Computed values

| Crystal | Symmetry | Theory | Result |
|---|---|---|---|
| Pt2SrBaO6 | Amm2 | MACE-MPA-0 (machine-learned potential) | ΔHf -1.6 eV per atom |
| W2GaAlLu2O12 | P-3 | PET-OMAD-S (machine-learned potential) | C44 57.72 GPa; Hill-averaged Poisson ratio 0.218; vL (polycrystal) 4.623 km s⁻¹; aggregate shear-wave velocity VS 2.777 km s⁻¹; θD from elastic constants 403.5 K |
| ScCd2 | P6/mmm | GGA-PBEsol | lowest zone-centre optic mode frequency (negative when imaginary) 61.50 1/cm |
| PdPtRhY | Pmmm | GGA-PBEsol | electronic density of states near the Fermi level (within about 0.2 eV) 1.060 states/eV per atom; average vF 3.388 10⁵ m/s; Hill-averaged shear modulus GH 75.10 GPa; Hill-averaged Young's modulus 197.0 GPa; ħω_p (directional average) 5.023 eV; directionally averaged resistivity–mean free path product 7.964 10⁻¹⁶ Ω m² |
| Ba2PBr | R-3m | PET-OMat-S (machine-learned potential) | bulk elastic modulus 25 GPa |
| Li4AgCl5 | R-3m | GGA-PBEsol | V/N 17 Å³ per atom |
| β-SeO2 | - | MN12-L | calculated minimum direct band gap 4.776 eV |
| AlGa3AsP3 | Pm | HISS | V/N 21 Å³ per atom |